First-principles data

Compound & Space group & Case & Theory & Remark & Result \\
\hline
tetragonal Mn$_4$Co$_3$Ni (100) & I4/mmm & 4.0 Å film & r2SCAN+rVV10 & doubtful & spin polarisation near the Fermi level -35.84 % \\
trigonal Ba$_3$LaFe$_2$O$_9$ & P-3m1 & neutral La-on-Ba antisite (12-fold site), 30-atom cell & DFT (PBEsol) & - & spin polarisation near the Fermi level -71.99 %; net spin moment of the cell 9.022 μB; largest spin moment on one atom 1.833 μB \\
Heusler MnCu$_2$In (110) & - & 8.6 Å film & HSE06 hybrid DFT & doubtful & spin polarisation near the Fermi level -29.60 % \\
Co2Ni & - & (001) film, about 10 Å thick ({100} on the underlying cubic axes) & r2SCAN meta-GGA & doubtful & spin polarisation near the Fermi level -66.77 % \\
tetragonal Pd$_9$NiIn$_2$ & P4/mmm & - & DFT (PBEsol) & doubtful & spin polarisation near the Fermi level -13.44 %; largest spin moment on one atom 0.451 μB \\
pyrite-type ruthenium(IV) oxide & - & Cr replacing Ru, 1 in 8 & r2SCAN meta-GGA & - & spin polarisation near the Fermi level -2.09 %; largest spin moment on one atom 2.409 μB \\
tetragonal FeRh$_5$Ga$_4$ (110) & P4/mmm & 4.2 Å film & HSE06 hybrid DFT & doubtful & spin polarisation near the Fermi level -23.19 % \\
Fe2Ni3Cu & P4/mmm & (110) surface, 5.3 Å film & r2SCAN meta-GGA & doubtful & spin polarisation near the Fermi level -75.44 % \\